At the r2SCAN+rVV10 level, F-containing amorphous HfO2 (restructured, HF uptake of 5.0 molecules nm⁻²) (1.20 nm² slab cell) (remark: a rebuilt layer, which a real surface needn't reach; from a provisional projection; one patch of a glass that a learned potential made) shows an average F-Hf back-bond ICOHP before surface modification (bonds that stay intact, surface F that receives 1 added H) of -4.32 eV and a mean ICOHP of the intact F–Hf back bonds after modification, for surface F bonded to 1 added H of -3.68 eV.